Computed values

surface reaction SiH₃OC(CH₃)(CHC(CH₃)(O))_ads → acac_ads + SiH₃_ads on Ru(101̄1), acac: acetylacetonate
functional: harmonic transition-state theory on optB88-vdW//rev-vdW-DF2
remark: the same calculation in rev-vdW-DF2 missed its lab check on barriers; a lower, chelated state may have been missed; the path may rise further; it probably has a faster way to split; only an estimate, as no saddle converged
log10 of the forward rate constant in s⁻¹ at 200 °C: 12.6
log10 of the forward rate constant in s⁻¹ at 300 °C: 12.6
log10 of the forward rate constant in s⁻¹ at 400 °C: 12.7